DFT results

We ran r2SCAN+rVV10 shifted to the HSE06 gap on diniobium pentoxide (P2_1/m) and found that its refractive index in the long-wavelength limit is 2.21, its ε_inf is 4.88, its refractive index at 589 nm is 2.27, its long-wavelength refractive-index anisotropy is 0.199, its refractive-index anisotropy at 589 nm is 0.209 and its Abbe coefficient is 26. When Nb2O5 (B, C2/c) is measured, the refractive index is 2.64 (at 632.8 nm).
When C12H8CoN10 (C2/m) is calculated with r2SCAN+rVV10 shifted to the HSE06 gap, the refractive index in the long-wavelength limit is 1.77, the ε_inf is 3.14, the refractive index at 589 nm is 1.82, the long-wavelength refractive-index anisotropy is 0.098, the refractive-index anisotropy at 589 nm is 0.133 and the Abbe coefficient is 22.
When Pb9As4S15 (R3m) is calculated with r2SCAN+rVV10 shifted to the HSE06 gap, the refractive index in the long-wavelength limit is 3.04, the ε_inf is 9.22, the refractive index at 589 nm is 3.51, the long-wavelength refractive-index anisotropy is 0.039, the refractive-index anisotropy at 589 nm is 0.032 and the direct-transition absorption onset at α = 1 × 10⁴ cm⁻¹ is 2.34 eV.
When NaYb2OsO6 (Pmn2_1) is calculated with r2SCAN shifted to the HSE06 gap, the refractive index in the long-wavelength limit is 2.15, the ε_inf is 4.64, the refractive index at 589 nm is 2.29, the long-wavelength refractive-index anisotropy is 0.256, the refractive-index anisotropy at 589 nm is 0.354 and the direct-transition absorption onset at α = 1 × 10⁴ cm⁻¹ is 3.25 eV.
When (NH4)2Zn5(HPO3)6·4H2O (P-1) is calculated with r2SCAN+rVV10 shifted to the HSE06 gap, the refractive index in the long-wavelength limit is 1.56, the ε_inf is 2.43, the refractive index at 589 nm is 1.57, the long-wavelength refractive-index anisotropy is 0.026, the refractive-index anisotropy at 589 nm is 0.026 and the Abbe coefficient is 69.
We ran r2SCAN+rVV10 shifted to the HSE06 gap on C16H18FN (C2) and found that its refractive index in the long-wavelength limit is 1.78, its ε_inf is 3.17, its refractive index at 589 nm is 1.86, its long-wavelength refractive-index anisotropy is 0.232, its refractive-index anisotropy at 589 nm is 0.321 and its Abbe coefficient is 11.
When Ba2SrCr2O6 (I4/mmm) is calculated with r2SCAN+U shifted to the HSE06 gap, the refractive index in the long-wavelength limit is 2.10, the ε_inf is 4.40, the refractive index at 589 nm is 2.52, the long-wavelength refractive-index anisotropy is 0.117, the refractive-index anisotropy at 589 nm is 0.644 and the direct-transition absorption onset at α = 1 × 10⁴ cm⁻¹ is 2.07 eV.
When ytterbium dibromide (Pnnm) is calculated with r2SCAN shifted to the HSE06 gap + spin-orbit coupling, the refractive index in the long-wavelength limit is 1.89, the ε_inf is 3.55, the refractive index at 589 nm is 1.98, the long-wavelength refractive-index anisotropy is 0.072, the refractive-index anisotropy at 589 nm is 0.115 and the direct-transition absorption onset at α = 1 × 10⁴ cm⁻¹ is 2.65 eV.